Computed values

compound & case & functional & integrated Hirshfeld spin density on the silyl group & minimum Hirshfeld spin population of an individual coordinated CO & max Hirshfeld ρ_spin on one CO ligand \\
\hline
gaseous FeCp(SiH3)(CO)2⁻ & doublet, anion of: dicarbonyl(cyclopentadienyl)(silyl)iron & ωB97X-D3(BJ) & -0.04 & -0.04 & 0.05 \\